Simulation summary

When an O atom (bonded to 3 Ga; 2.61 Å from the defect) at interstitial H (charge +1; as a hydroxyl; nearest metals Ga at 2.3 Å, Ga at 2.6 Å, Ga at 2.7 Å, Ga at 2.8 Å and Ga at 2.9 Å) in amorphous Ga$_2$O$_3$ is calculated with HSE06 on r2SCAN geometries (remark: such values missed their lab check; a learned potential made the glass; includes a lasting rearrangement of the glass), the electric quadrupole coupling constant C_Q of the O-17 nucleus is 5.90 MHz.
When an O atom (bonded to 2 In, 1 Ga and 1 Zn at 1.88 to 2.36 Å) in amorphous mixed oxide of indium, gallium and zinc in the atomic proportions 2:2:1 (pristine, quenched model 5) is calculated with r2SCAN with semicore states (remark: such values missed their lab check; a learned potential made the glass; the sign means little, as η is near 1), the electric quadrupole coupling constant C_Q of the O-17 nucleus is -2.22 MHz.
We ran LAK on r2SCAN geometries on an O atom (bonded to 2 In and 1 Ga at 1.89 to 2.20 Å) in a-InGaO (In:Ga = 1:2) (pristine, quenched model 1) (remark: such values missed their lab check; a learned potential made the glass) and found that its electric quadrupole coupling constant C_Q of the O-17 nucleus is 4.94 MHz.
When an O atom (bonded to 2 In and 1 Zn; 3.50 Å from the defect) at an O vacancy holding two H (charge +2; as one H on metal and a hydroxyl; the missing O was bonded to 1 In and 3 Zn; nearest metals Zn at 1.9 Å, In at 1.9 Å, Zn at 2.0 Å, Zn at 3.1 Å and Zn at 3.2 Å) in amorphous InGaZnO$_4$ with a low mass density of 4.75 g cm⁻³ is calculated with LAK on r2SCAN geometries (remark: such values missed their lab check; a learned potential made the glass), the electric quadrupole coupling constant C_Q of the O-17 nucleus is -4.21 MHz.
We ran r2SCAN with semicore states on an O atom (bonded to 1 In and 2 Ga at 1.92 to 2.17 Å) in amorphous In-Ga-Zn oxide (In:Ga:Zn = 4:2:3) (defect-free, quenched sample 5) (remark: such values missed their lab check; a learned potential made the glass) and found that its electric quadrupole coupling constant C_Q of the O-17 nucleus is 3.94 MHz.
When an O atom (bonded to 2 In and 2 Zn; 3.40 Å from the defect) at interstitial H (charge +1; as a hydroxyl; nearest metals Zn at 2.2 Å, Ga at 2.5 Å, In at 2.7 Å, In at 2.7 Å and In at 2.7 Å) in amorphous mixed oxide of indium, gallium and zinc in the atomic proportions 5:1:3 is calculated with DFT-r2SCAN (remark: such values missed their lab check; a learned potential made the glass; the structure isn't a minimum in HSE06; the sign means little, as η is near 1), the electric quadrupole coupling constant C_Q of the O-17 nucleus is 2.15 MHz and the EFG asymmetry parameter η is 0.94.
We ran r2SCAN with semicore states on an O atom (bonded to 1 Ga and 3 Zn at 1.91 to 2.12 Å) in a-GaZnO (Ga:Zn = 1:5) (pristine, quenched model 2) (remark: such values missed their lab check; a learned potential made the glass) and found that its electric quadrupole coupling constant C_Q of the O-17 nucleus is 2.39 MHz.
When an O atom (bonded to 3 In and 1 Ga at 1.84 to 2.28 Å) in amorphous mixed oxide of indium, gallium and zinc in the atomic proportions 10:1:1 (pristine, quenched model 2) is calculated with HSE06 on r2SCAN geometries (remark: such values missed their lab check; a learned potential made the glass), the electric quadrupole coupling constant C_Q of the O-17 nucleus is 2.11 MHz.